{"compound": "MgPbSn2Te4", "space_group": "P2/m", "method": "rev-vdW-DF2", "cell volume per atom [Å^3/atom]": 32.8}
{"compound": "Ni1 Pt1", "space_group": "No. 166", "method": "HSE06", "cell volume per atom [Å^3/atom]": 13.6}
{"compound": "As1 Bi3 Ga4", "space_group": "No. 215", "method": "r2SCAN", "cell volume per atom [Å^3/atom]": 29.5}
{"compound": "Hg4 S1 Se2 Te1", "space_group": "No. 121", "method": "PET-MAD-S 1.6+D3(BJ) (machine-learned potential)", "cell volume per atom [Å^3/atom]": 29.6}
{"compound": "Ag1 P2 Sr2 Zn1", "space_group": "No. 187", "method": "r²SCAN-L", "cell volume per atom [Å^3/atom]": 23.2}
{"compound": "Cu4 La1 Rh2", "space_group": "No. 139", "method": "r2SCAN", "cell volume per atom [Å^3/atom]": 15.1}
{"compound": "Cr2 Mn1", "space_group": "No. 63", "system": "-1.6% biaxial strain in the (010) plane", "method": "MEAM (force field)", "cell volume per atom [Å^3/atom]": 12.0}
{"compound": "Cl1 N3 Sr1", "space_group": "No. 11", "method": "r2SCAN", "cell volume per atom [Å^3/atom]": 17.0}
{"compound": "Cu2 Mg1 O2 Se2 Sr2", "space_group": "No. 139", "method": "HSE06", "cell volume per atom [Å^3/atom]": 16.9}
{"compound": "Cr1 V7", "space_group": "No. 139", "system": "+3% biaxial strain in the (001) plane", "method": "HSE06", "cell volume per atom [Å^3/atom]": 12.9}
{"compound": "Ru1 Ta1 Ti2", "space_group": "No. 123", "method": "r²SCAN+rVV10", "cell volume per atom [Å^3/atom]": 15.9}
{"compound": "HfS2", "space_group": "P21/c", "method": "r2SCAN", "cell volume per atom [Å^3/atom]": 20.2}
{"compound": "B2 Cd1 O6 Si1", "space_group": "No. 148", "method": "r2SCAN", "cell volume per atom [Å^3/atom]": 9.1}
{"compound": "HfNbSi2C4", "space_group": "P3m1", "method": "MACE-MPA-0 (machine-learned potential)", "cell volume per atom [Å^3/atom]": 13.0}
{"compound": "Hg5S2Te3", "space_group": "I-4m2", "method": "PET-OMAD-S (machine-learned potential)", "cell volume per atom [Å^3/atom]": 30.6}
{"compound": "As2 Br1 C1 Cl1 Sr2", "space_group": "No. 8", "system": "-1.5% uniaxial strain along [010]", "method": "HSE06", "cell volume per atom [Å^3/atom]": 29.8}